Computed values

formula & symmetry & functional & density [g/cm³] & energy above competing phases [meV/atom] & cohesive energy [eV/atom] \\
\hline
Hf2TaO2N3 & #63 & r2SCAN & 9.43 & 11 & 7.50 \\
BiCuO3 & R3c & r2SCAN & 9.09 & 64 & 3.86 \\